Calculated properties

Compound	Symmetry	Case	Method	Result	experimental value
NbSe2Br2	P-1, triclinic	-	r2SCAN+rVV10	net spin moment 0.00 μB per atom	-
MgAg2SiTe4	I-42m, tetragonal	-	an optimally tuned hybrid with spin-orbit coupling	calculated VBM–CBM gap 1.55 eV	-
Ag2LiGe	Fm-3m, cubic	-	r2SCAN, with independent particles	imaginary refractive index k of the film at 248 nm 2.28; 248 nm refractive index (RI) of the film 1.38	-
Zr2P3S	P4mm, tetragonal	-	r2SCAN+rVV10	net spin moment 0.00 μB per atom	-
Nd3SbO3	C2/m, monoclinic	-	r2SCAN+rVV10	shear modulus of elasticity 41 GPa; modulus of elasticity in tension 108 GPa	-
CdTi3C2	P6_3/mmc, hexagonal	-	linear response in r2SCAN	λ_e-ph 0.20	-
BiAlB2O6	C2, monoclinic	-	r2SCAN0	enthalpy of formation -2.48 eV atom⁻¹	-
Fe5B2	C2/c, monoclinic	-	r²SCAN	mean atomic volume 9.8 Å³ per atom	-
GaCuLa2	Pmmn, orthorhombic	-	the RPA on the volume (on r2SCAN's orbitals)	RPA equilibrium volume 25.09 Å³ per atom	-
La2Sr2O5	Cmce, orthorhombic	-	HSE06	calculated minimum direct band gap 4.95 eV; calculated energy gap including spin-orbit interaction 4.91 eV; crystallographic density D_x 6.20 g/cc; ΔE vs. competing phases 84 meV atom⁻¹	-
CuLaBaTe3	Pnma, orthorhombic	-	r²SCAN	bulk modulus K 34 GPa	-
carbon	Fd-3m, cubic	-	r2SCAN+rVV10	bulk modulus K 454 GPa	bulk modulus = 435 GPa (diamond)
CuBTeS	Cc	-	HSE06	a-axis lattice thermal conductivity at 300 K (BTE, HSE06) 6.51 W m⁻¹ K⁻¹; lattice thermal conductivity κ_b at 300 K from HSE06 BTE calculations 5.45 W m⁻¹ K⁻¹; component of the lattice thermal conductivity tensor along c at 300 K (DFT-HSE06, BTE) 7.45 W m⁻¹ K⁻¹; mean free path above which phonons carry half of the heat at 300 K (Boltzmann transport, HSE06) 129.9 nm; mean phonon thermal conductivity κ_ph at 300 K for isotopically pure material (Boltzmann transport, HSE06) 6.55 W m⁻¹ K⁻¹; fractional four-phonon scattering rate Γ_4/Γ_tot of heat-carrying phonons at 300 K from the HSE06 Boltzmann transport equation (BTE) 6.2 %	-
Ag3Ga3SiSe8	P-4	-	Boltzmann equation in r2SCAN	relative coherence contribution to the lattice thermal conductivity at 300 K (r2SCAN) 16.06 %; lattice thermal conductivity anisotropy ratio κ_max/κ_min at 300 K (BTE, r2SCAN) 1.20; lattice thermal conductivity along the least conductive direction at 300 K (BTE, r2SCAN) 0.72 W m⁻¹ K⁻¹; mode-averaged phonon linewidth normalized by frequency at 300 K with the r2SCAN meta-GGA 4.1 %; average κ_L at 300 K (BTE, r2SCAN) 0.82 W m⁻¹ K⁻¹	-
AlSiCN	Pmn2_1, orthorhombic	temperature: 300, mass of: Al, mass: 54.0	Boltzmann equation in r2SCAN, with Al's mass set to 54	r2SCAN Boltzmann-transport lattice thermal conductivity κ_lat at 300 K, averaged over x, y and z, with the mass of one element artificially changed 171.04 W m⁻¹ K⁻¹; phonon thermal conductivity κ_ph in the highest-κ direction at 300 K, from the Boltzmann equation with r2SCAN and a modified mass for one element 205.12 W m⁻¹ K⁻¹; r2SCAN BTE phonon thermal conductivity κ_ph in the direction of poorest heat conduction at 300 K, with one element assigned a different mass 149.75 W m⁻¹ K⁻¹; r2SCAN-BTE phonon thermal conductivity anisotropy factor (highest/lowest direction) at 300 K after changing the atomic mass of one element 1.37; direction-averaged κ_L at 300 K without isotope scattering (r2SCAN phonon BTE, modified atomic mass for one element) 173.25 W m⁻¹ K⁻¹; r²SCAN BTE mode-averaged phonon linewidth normalized by frequency at 300 K with mass substitution on one element 0.26 %	-
Ni3Na4Sb2O10 (131) surface	C2/m, monoclinic	-	r2SCAN+U	surface formation energy 0.99 J/m^2	-